Simulation summary

With PBEsol + non-self-consistent spin-orbit coupling on rescaled r2SCAN geometries, we obtain for an unsupported 0.63-nm-thick nanosheet with (110) faces, made of RuAl (Pm-3m) (thickness of 3 atomic planes) a g(E<sub>F</sub>), electronic density of states per atom at the Fermi level of 0.901 states/(eV atom).
Calculations on randomly placed Ti vacancies in TiSi2 (Cmcm) (6.1 per 100 lattice sites, or 18% of the Ti sites) with r2SCAN on PBEsol geometries yield a g(E<sub>F</sub>), electronic density of states per atom at the Fermi level of 0.31 states/(eV atom).
With RPBE on rescaled r2SCAN geometries, we obtain for an unsupported 1.06-nm-thick nanosheet with (110) faces, made of IrAl (Pm-3m) (thickness: 5 atomic layers, adsorbate: F (ordered, top side only), coverage: 7.9 atoms/nm²) a DOS(E<sub>F</sub>) normalised by the number of atoms in the conductor of 0.311 states/(eV atom).